DFT results

Ga₂SSe, two-dimensional structure, biaxial in-plane strain ε = +4% / PBE+D3 (remark: doubtful) / ionization potential (IP): 5.6 eV
InTe, sheet / PBEsol / ionization potential (IP): 5.5 eV
GeS, two-dimensional structure / MS2 / ionization potential (IP): 5.3 eV
SeSn, two-dimensional structure / r2SCAN (remark: doubtful: it relaxed to a cell whose proportions differ from the given one's by over 8%) / ionization potential (IP): 4.7 eV
Mg2SiSe6S, sheet / PBE (remark: doubtful) / ionization potential (IP): 6.0 eV
As₂BiSbSe₃Te₃, two-dimensional structure / PBEsol (remark: doubtful) / ionization potential (IP): 5.3 eV
Mo₂S₅Se₃W₂, two-dimensional structure, +3.6% in-plane uniaxial strain perpendicular to the shortest lattice vector, other dimensions fixed / optB88-vdW (remark: doubtful) / ionization potential (IP): 5.3 eV
SeTeW, two-dimensional structure / HSE06 / ionization potential (IP): 5.1 eV
MoSe₂, two-dimensional structure, biaxial in-plane strain ε = -1% / PBEsol / ionization potential (IP): 5.3 eV
Cl₂Co, two-dimensional structure / r2SCAN / ionization potential (IP): 6.9 eV
CdSe₂Sn, two-dimensional structure, uniaxial ε = +3% along the shortest lattice translation / HSE06@PBE (remark: doubtful) / ionization potential (IP): 5.8 eV
Bi₂Te₃, two-dimensional structure, biaxial in-plane strain ε = +0.75% / r2SCAN / ionization potential (IP): 5.7 eV
MoSe₄W, two-dimensional structure, uniaxial ε = +2.4% along the shortest lattice translation / HSE06@PBE / ionization potential (IP): 5.4 eV
AsSSbTe₂, two-dimensional structure / HSE06+D3(BJ) (remark: doubtful) / ionization potential (IP): 6.0 eV
Bi₃SSbSeTe₄, two-dimensional structure / PBE0@PBE (remark: doubtful) / ionization potential (IP): 5.8 eV
AlSe, two-dimensional structure, uniaxial ε = -0.75% along the shortest lattice translation / PBEsol / ionization potential (IP): 5.2 eV
Mo₃O₁₂W, two-dimensional structure, biaxial in-plane strain ε = -1% / HSE06@PBE (remark: doubtful) / ionization potential (IP): 9.7 eV
As, two-dimensional structure / HSE06@PBE / ionization potential (IP): 5.8 eV
Te₂W, two-dimensional structure / HSE06@PBE / ionization potential (IP): 4.8 eV
SSeSn, two-dimensional structure, biaxial in-plane strain ε = -1.2% / PBEsol (remark: doubtful) / ionization potential (IP): 5.8 eV
MoTe₄W, two-dimensional structure / PBE / ionization potential (IP): 4.1 eV
BiSbSe3, sheet, +2% uniaxial strain along a shortest lattice vector / LDA (remark: doubtful) / ionization potential (IP): 6.0 eV
GeSe, two-dimensional structure, uniaxial ε = +1.2% along the shortest lattice translation / LDA / ionization potential (IP): 4.7 eV
In₂S₃, two-dimensional structure / PBE+D3 / ionization potential (IP): 6.8 eV
Cl₃Y, two-dimensional structure, biaxial in-plane strain ε = +1.5% / PBE / ionization potential (IP): 8.4 eV
As₄I₃P₃, two-dimensional structure / r2SCAN (remark: doubtful) / ionization potential (IP): 5.5 eV
ClScTe, two-dimensional structure / PBE (remark: doubtful) / ionization potential (IP): 4.8 eV
ReSe₄V, two-dimensional structure / PBE / ionization potential (IP): 5.2 eV
Pt₃SSe₄Te, two-dimensional structure, uniaxial ε = +0.8% along the shortest lattice translation / PBEsol (remark: doubtful) / ionization potential (IP): 5.7 eV
InSe, two-dimensional structure / PW91 / ionization potential (IP): 6.0 eV
GeSc₂Se₂Te₂, two-dimensional structure / PBE (remark: doubtful) / ionization potential (IP): 5.8 eV
InGaTe2, sheet / PBEsol (remark: doubtful) / ionization potential (IP): 5.3 eV